Formula  Symmetry  Functional  Result
cubic Sc-Cu-Hg compound ScCu₄Hg  F4̄3m  DFT-PBEsol  shear modulus 62 GPa; Young's modulus 161 GPa
Y3ZrN4  Cmmm  DFT-r2SCAN  plasma energy in r2SCAN 4.80 eV; resistivity at 300 K of a square wire 8 nm wide in r2SCAN 34.1 μΩ cm; phonon-limited resistivity at 77 K by Ziman's formula in r2SCAN 0.97 μΩ cm; Drude lifetime of the electrons at 300 K in r2SCAN 12.9 fs; rise of the phonon-limited resistivity with temperature at 300 K in r2SCAN 0.468 % per K; ratio of the highest to the lowest resistivity by direction in r2SCAN 1.03